Computed values

At the PET-OMat-S (machine-learned potential) level, InBP2 (R3m) shows a bulk modulus of 80 GPa.

At the MACE-MPA-0 (machine-learned potential) level, PdNiGe2 (Pmn21) shows a bulk modulus of 119 GPa.

At the PBEsol level, In6As3SbP2 (P31m) shows a bulk modulus of 56 GPa.

At the SevenNet-l3i5 (machine-learned potential) level, Mg3CdO4 (Pm-3m) shows a bulk modulus of 157 GPa.

According to MACE-MPA-0 (machine-learned potential), CsAlS2 (Fd-3m) has a bulk modulus of 38 GPa.

At the Stillinger-Weber (force field) level, Cd5S2SeTe2 (R3m) shows a bulk modulus of 49 GPa.

At the r2SCAN level, Ca3La3Pb2 (R-3m) shows a bulk modulus of 34 GPa.

At the PET-OMAD-S (machine-learned potential) level, Cd3ZnTe3Se (R3m) shows a bulk modulus of 44 GPa.